{"compound": "α-cristobalite SiO₂(101) with a surface NH₂ density of 4.9 nm⁻²", "system": "Cl atom (no bond to the surface; accepting 3 H bonds from N) of reacted HCl (split into Cl (with no bond to the surface) and H (on N)), adsorbed at a surface density of 0.61 × 10¹⁴ per cm²", "method": "r2SCAN ΔSCF on r2SCAN+rVV10 geometries", "remark": "not checked against measurements; one of several forms of this termination; the surface is metastable, as it has a lower form; other products may be lower", "Cl 2p3/2 core-electron binding energy shift (ΔCEBE) relative to Cl bound to H in an isolated HCl molecule [eV]": -6.05, "initial-state contribution to the chlorine 2p3/2 chemical shift from chlorine bonded to hydrogen in HCl vapour [eV]": -4.07, "final-state component ΔE_final of the Cl 2p3/2 shift from Cl bonded to H in HCl gas [eV]": -1.98}
{"compound": "cubic lanthanum sesquioxide", "system": "point defect Si(O)", "method": "DFT (r2SCAN)", "number of singly occupied orbitals in the +6 charge state": 0.0, "number of singly occupied orbitals in the +5 charge state": 1, "number of singly occupied orbitals in the +4 charge state": 0.0, "number of singly occupied orbitals in the +3 charge state": 1, "number of singly occupied orbitals in the +2 charge state": 0.0, "number of singly occupied orbitals in the 0 charge state": 0.0}